DFT results

GePTeSe glass (atomic ratio Ge:P:Te:Se = 20:10:18:52); r2SCAN+rVV10 (remark: a learned potential made the glass); electronic dielectric constant 8.24; static dielectric constant 11.2
In14.7Al11.2Sn6.6Ga6.2O61.3 glass; r2SCAN+rVV10 (remark: a learned potential made the glass; this method failed its lab check; its conductivities tend to be low); Allen-Feldman thermal conductivity at 300 K 0.817 W/(m K); thermal diffusivity at 300 K 0.326 mm²/s
AsSeS glass (atomic ratio As:Se:S = 44:27:29); r2SCAN (remark: a learned potential made the glass); static dielectric constant 9.636
glassy MoTiSi (atomic ratio Mo:Ti:Si = 72:16:12); r2SCAN (remark: a learned potential made the glass; this method failed its lab check); total thermal conductivity (600 K) 12.1 W/(m K)
Si–Al–O–N glass (24.5 at.% Si, 15.7 at.% Al, 34.7 at.% O and 25.1 at.% N); r2SCAN+rVV10 (remark: a learned potential made the glass; this method failed its lab check; its conductivities tend to be low); Allen-Feldman thermal conductivity (600 K) 1.53 W/(m K)
amorphous Sn71W16Mg13 oxide; r2SCAN+rVV10 (remark: a learned potential made the glass); Cahill-Pohl minimum thermal conductivity at 300 K 0.91 W/(m K); Cahill-Pohl minimum thermal conductivity at high temperature 1.0 W/(m K); longitudinal speed of sound 4.87 km/s; transverse speed of sound 2.59 km/s
Si:H glass (60 at.% Si and 40 at.% H, 2.170 g/cc); r2SCAN+rVV10 (remark: a learned potential made the glass; this method failed its lab check; its conductivities tend to be low); Allen-Feldman thermal conductivity at 300 K 0.590 W/(m K); thermal diffusivity at 300 K 0.308 mm²/s
amorphous As50S50; r2SCAN with HSE06's shift (remark: a learned potential made the glass; this method failed a lab check: Tauc gap, between like materials); theoretical Tauc gap 1.783 eV
amorphous In55Si25Al13Zn7 oxide; r2SCAN+rVV10 (remark: a learned potential made the glass; this method failed its lab check; its conductivities tend to be low); Allen-Feldman thermal conductivity (600 K) 0.760 W/(m K)
GaTe glass (atomic ratio Ga:Te = 11:89); r2SCAN+rVV10 (remark: a learned potential made the glass); density 5.61 g/cm³
GeSiSbTe glass (atomic ratio Ge:Si:Sb:Te = 29:24:16:31); r2SCAN+rVV10 (remark: a learned potential made the glass); harmonic heat capacity (500 K) 0.279 J/(g K); harmonic heat capacity (600 K) 0.282 J/(g K)
Si21.1Mg11.3La4.3K2.3O61 glass; r2SCAN+rVV10 (remark: a learned potential made the glass); Cahill-Pohl minimum thermal conductivity at 300 K 1.0 W/(m K); Cahill-Pohl minimum thermal conductivity at high temperature 1.1 W/(m K); longitudinal speed of sound 5.54 km/s; transverse speed of sound 3.08 km/s